First-principles data

* cubic W (space group Pm-3n, #223), A15 crystal, stretched in the [110] direction, cell otherwise free to relax: DFT (r2SCAN) (remark: this method missed its lab check; in r2SCAN an instability sets in before the peak) ideal tensile strength (first maximum of the true stress) 36.4 GPa, ideal strength to Young's modulus ratio 0.110
* Ru (space group P6₃/mmc, #194), periodically ordered alloy containing 1 Mn_Ru per 16 Ru lattice sites, neutral Ru₁₅Mn supercell, space group P-6m2, uniaxial tension along [0001], all other stress components relaxed: DFT (r2SCAN) (remark: not checked against measurements; earlier instabilities weren't tested; the pure host has one before its peak) ideal tensile strength (first maximum of the true stress) 35.0 GPa, engineering tensile strain at peak stress 11.2 %, relative change in theoretical tensile strength σth vs. the pure host -23.1 %
* CdTe (space group F-43m), in tension along [211], other stresses relaxed: DFT (PBEsol) (remark: the same calculation in r2SCAN missed its lab check) ideal tensile strength (first maximum of the true stress) 6.72 GPa
* Zn solute occupying a host-atom site in the Σ5 (310)/[001] symmetric tilt GB of fcc Cu, 40-site bicrystal (narrowest width 3.6 Å, GBs 12 Å apart) with one Zn per 0.20 nm² of GB, stretched normal to the GB plane at 0 K with the lateral cell vectors frozen: DFT (r2SCAN) (remark: not checked against measurements; usually a few % past an instability) ideal tensile strength (maximum normal stress) 16.7 GPa
* HfC (space group Fm-3m), in tension along [111], other stresses relaxed: DFT (r2SCAN) (remark: this method missed its lab check; in r2SCAN an instability sets in before the peak) ideal tensile strength (first maximum of the true stress) 87.2 GPa, ideal strength to Young's modulus ratio 0.193
* hexagonal NbSi₂ (space group P6₂22, #180), C40 crystal, stretched in the [0001] direction, cell otherwise free to relax: DFT (PBEsol) (remark: the same calculation in r2SCAN missed its lab check; in r2SCAN an instability sets in before the peak) ideal tensile strength (first maximum of the true stress) 36.9 GPa
* tetragonal TiAl₃ (space group I4/mmm, #139), D0₂₂, ideal tension in [001], relaxed transverse and shear stresses: RPBE (remark: the same calculation in r2SCAN missed its lab check; in r2SCAN an instability sets in before the peak) ideal tensile strength (first maximum of the true stress) 23.6 GPa
* Mo (space group Im-3m, #229), periodically ordered alloy containing 1 Ir_Mo per 16 Mo lattice sites, neutral Mo₁₅Ir supercell, space group Pm-3m, uniaxial tension along [100], transverse stresses relaxed: DFT (PBEsol) (remark: not checked against measurements; earlier instabilities weren't tested) ideal tensile strength (first maximum of the true stress) 23.5 GPa, engineering tensile strain at peak stress 11.2 %, relative change in theoretical tensile strength σth vs. the pure host -22.1 %
* InP (space group F-43m, #216), periodically ordered alloy containing 1 Al_In per 8 In lattice sites, neutral In₇AlP₈ supercell, space group F-43m, uniaxial tension along [111], all other stress components relaxed: DFT (PBEsol) (remark: not checked against measurements; earlier instabilities weren't tested) ideal tensile strength (first maximum of the true stress) 12.9 GPa, engineering tensile strain at peak stress 17.5 %, relative change in theoretical tensile strength σth vs. the pure host 3.3 %
* cubic GaSb (space group F-43m, #216), pulled along [111] under a steady isostatic pressure of 8 GPa, otherwise free to deform, stress and strain zeroed after pressurization: RPBE (remark: not checked against measurements) ideal tensile strength (first maximum of the true stress) 13.9 GPa, engineering tensile strain at peak stress 20 %